Calculated properties

intermetallic Ti3TaMoAl (#139)
functional: PET-MAD-S 1.6 (machine-learned potential)
cell volume per atom: 16.6 A^3/atom